First-principles data

SevenNet-l3i5+D3(BJ) (machine-learned potential) predicts that Mg4ZnS5 [R3m] has an E<sub>form</sub> of -1.37 eV per atom. LDA predicts that monoclinic ScInS<sub>3</sub> [P2<sub>1</sub>/m] (+1.5% axial strain in the [010] direction) has a cell volume per atom of 23.8 Å³ per atom. PBEsol predicts that NaZnSH [R-3m] has a total (electronic + ionic) dielectric constant of 9.3. PBEsol gives orthorhombic Cr<sub>2</sub>Fe<sub>3</sub>CoGa<sub>2</sub>C<sub>2</sub> [Fmmm] a mixing enthalpy with respect to P4/mmm CrCo<sub>2</sub>GaC and P4/mmm CrFe<sub>2</sub>GaC of 0.461 meV per atom, an isotropic Poisson ratio (VRH) of 0.267, a polycrystalline longitudinal sound velocity of 7.087 km s⁻¹, an aggregate shear-wave velocity V<sub>S</sub> of 3.999 km s⁻¹ and a Debye temperature from elastic constants of 603.9 K. PET-OMAD-S (machine-learned potential) predicts that rhombohedral MgCd<sub>3</sub>S<sub>4</sub> [R3m] (under biaxial strain of -4.5% in the (10-10) plane) has a cell volume per atom of 23.2 Å³ per atom. PET-OMat-S (machine-learned potential) gives hexagonal Lu<sub>4</sub>SnC<sub>2</sub>As [P-6m2] a bulk elastic modulus of 87 GPa. PBEsol predicts that tetragonal CsCd<sub>4</sub>P<sub>2</sub>As [P4/mmm] (constrained to the CsMg<sub>4</sub>P<sub>2</sub>As lattice) (remark: without LO-TO splitting) has a highest-frequency Γ mode without LO–TO splitting of 260 cm^-1. r²SCAN+rVV10 predicts that trigonal Zr<sub>3</sub>S<sub>4</sub>Se<sub>2</sub> [P31m] (remark: doubtful: it includes the strain energy of another functional's geometry) has an E<sub>form</sub> of -1.76 eV per atom. r²SCAN+rVV10 predicts that orthorhombic Ga<sub>3</sub>AlP<sub>2</sub>Sb<sub>2</sub> [Cmm2] (+4.5% axial strain in the [001] direction) has a cell volume per atom of 24.6 Å³ per atom. PET-OMAD-S (machine-learned potential) gives tetragonal KRbAu<sub>2</sub> [P4/mmm] a cell volume per atom of 31.1 Å³ per atom. r2SCAN gives tetragonal Pt<sub>2</sub>RhAl [P4/mmm] a D<sub>calc</sub> of 15.05 g/cm3, a nearest-neighbor distance averaged over all atoms of 2.710 Å, a cell parameter a of 3.832 Å, a cell parameter along the c axis of 3.909 Å and an average distance from the Rh site to its 12 nearest neighbors of 2.728 Å. vdW-DF predicts that Ga3P2Bi [P3m1] (on the lattice of Ga3P2Sb) has a density of states within about 0.2 eV of the Fermi energy of 0.135 states/eV per atom. HSE06 predicts that monoclinic InAlB<sub>2</sub>N<sub>4</sub> [Pm] (constrained to the GaAlB<sub>2</sub>N<sub>4</sub> lattice) has a calculated E<sub>gap</sub> of 4.08 eV. PBEsol gives tetragonal Sc<sub>2</sub>HfNbGe<sub>2</sub> [P-4m2] a lowest zone-center optical phonon frequency (negative if imaginary) of 119.0 cm^-1. PBEsol predicts that tetragonal Cs<sub>4</sub>RbCuO<sub>2</sub>Te [P4/mmm] ([110]–[001] shear strain: +2.25%) (remark: without LO-TO splitting) has a highest-frequency Γ mode without LO–TO splitting of 608 cm^-1. vdW-DF2 predicts that monoclinic Ga<sub>5</sub>N<sub>4</sub>Sb [Cm] (remark: doubtful: it includes the strain energy of another functional's geometry) has an E<sub>form</sub> of -0.04 eV per atom.